{"compound": "ZnSnSe3", "space_group": "R-3", "method": "DFT (PBEsol)", "formation energy [eV per atom]": -0.38}
{"compound": "BaSbAsO6", "space_group": "P312", "method": "r2SCAN meta-GGA", "remark": "doubtful", "hole mass (harmonic mean over directions) [m_e]": 3.090}
{"compound": "In6N4PAs", "space_group": "P3m1", "method": "r2SCAN meta-GGA", "remark": "doubtful: the result may have an error that comes from the set-up or the analysis", "mean distance from the In site to its first shell of neighbours [Å]": 2.275}
{"compound": "FrAgF5", "space_group": "C2/m", "system": "+2% (010) biaxial strain, out-of-plane dimension fixed", "method": "HSE06 hybrid DFT", "computed band gap [eV]": 0.00}
{"compound": "Hg5S4Te", "space_group": "I-4m2", "method": "Stillinger-Weber (force field)", "remark": "without LO-TO splitting", "highest zone-center phonon frequency [cm⁻¹]": 345}
{"compound": "ordered Hf2In0.5Al0.5", "space_group": "P-6m2", "method": "rev-vdW-DF2", "density of states within about 0.2 eV of the Fermi level [states/eV per atom]": 0.994}
{"compound": "NaKAuAs", "space_group": "Ama2", "method": "optB88-vdW", "volume [Å³ per atom]": 26.5}
{"compound": "CaIrGa3", "space_group": "I4mm", "system": "lattice parameters set to CaIrSn3 values", "method": "DFT (PBEsol)", "remark": "doubtful: a control may not isolate what it is meant to, or may not be quite as described", "density of states within about 0.2 eV of the Fermi level [states/eV per atom]": 0.559, "Drude plasma energy (mean over directions) [eV]": 3.111, "Drude plasma energy (in the basal plane) [eV]": 2.695, "Drude plasma energy (along c) [eV]": 3.810, "resistivity times mean free path, ρλ (mean over directions) [10⁻¹⁶ Ω m²]": 24.18, "resistivity times mean free path, ρλ (in the basal plane) [10⁻¹⁶ Ω m²]": 30.47}